| compound | symmetry | functional | magnetic moment [μB per atom] |
|---|---|---|---|
| NiCr2S4 | C2/m | DFT (PBE) | 0.00 |
| CsCuZrSe3 (cesium copper zirconium selenide) | Cmcm, No. 63 | DFT (PBE) | 0.00 |
| NaRh(CN)2 | Cm, No. 8 | DFT (r2SCAN) | 0.00 |
| ThOS (thorium oxide sulfide) | P4/nmm, No. 129 | hybrid DFT (HSE06) | 0.00 |
| ZrRu2P2 | I4/mmm | DFT (r2SCAN) | 0.00 |
| Be4AlPS4 | Imm2 | DFT (PBE) | 0.00 |
| RbAuCl2 (rubidium gold chloride) | I-42m, No. 121 | r2SCAN+rVV10 | 0.00 |
| K2CrBr4 | P-1 | r2SCAN+rVV10 | 0.00 |
| CsAu3Se2 (cesium gold selenide) | P-3m1, No. 164 | r2SCAN+rVV10 | 0.00 |
| K2ThO3 (potassium thorium oxide) | C2/c, No. 15 | DFT (PBE) | 0.00 |
| LuMn3Rh4 intermetallic | Im-3m, No. 229 | DFT (r2SCAN) | 1.69 |
| KCoF4 (potassium cobalt fluoride) | C2/m, No. 12 | r2SCAN+U | 0.00 |
| AuGaCl4 (gold gallium chloride) | P-42c, No. 112 | DFT (r2SCAN) | 0.00 |
| CsCl-type RhIn | Pm-3m | DFT (r2SCAN) | 0.00 |
| LiYZr2O6 (lithium yttrium zirconium oxide) | Pca2_1, No. 29 | DFT (r2SCAN) | 0.00 |
| KOsO3 (potassium osmium oxide) | Fd-3m, No. 227 | DFT (r2SCAN) | 0.00 |